Simulation summary

With r2SCAN+rVV10, we obtain for perovskite BaTiO3 with 3 La for Ba and 3 Al for Ti in 8 formula units (one quasi-random cell, stress-free, space group Cm) (remark: not checked against measurements) an average Al–ligand bond length of 1.953 Å, a minimum first-shell bond length R_min of Al of 1.922 Å, an effective CN of Al atoms of 6, a maximum Al displacement from the ideal position of 0.02 Å and a maximum O displacement from the ideal position of 0.12 Å.